Computed values

Task: estimate the RPBE on r2SCAN geometries result for solute Zn atoms in cubic hafnium(IV) carbide (HfC) (Fm3̄m) (Δμi ≤ 0 and vacancy E_f ≥ 0 as the only bounds on the rich limits, no limits from other compounds) (remark: the same calculation in r2SCAN missed its lab check).
Answer: equilibrium activation energy Q for diffusion via Hf vacancies in the Hf-rich limit, measured from its lowest-energy site 12.99 eV, equilibrium Ea for C-vacancy-assisted diffusion from the ground-state site, Hf-rich 3.36 eV, equilibrium Ea for Hf-vacancy-assisted diffusion from the ground-state site, C-rich 9.63 eV and equilibrium activation energy Q for diffusion via C vacancies in the C-rich limit, measured from its lowest-energy site 4.48 eV